rhombohedral CdO$_3$Sn, -0.75% uniaxial deformation along [11$\bar{2}$0]
functional: hybrid DFT (HSE06)
computed band gap: 2.85 eV
measured: unstrained CdO3Sn (ilmenite, R-3): band gap 3.07 eV

CoPd$_7$ (#225)
functional: hybrid DFT (HSE06)
cell volume per atom: 14.8 Å3/atom

Cr2InGaO6 (Pm)
functional: DFT (r2SCAN)
net spin moment: 0.60 Bohr magnetons per atom

Pt$_6$TaV (#65)
functional: hybrid DFT (HSE06)
density of states N(E) averaged over approximately E$_F$ ± 0.4 eV: 0.438 states/eV per atom
electron spin polarization in an energy window around E$_F$: 21.70 %
G$_{VRH}$: 119.0 GPa
Young's modulus E in the Hill approximation: 311.0 GPa
ω$_{max}$(Γ) of the simulation cell: 216.0 cm-1
largest local magnetic moment (spin contribution): 1.829 μB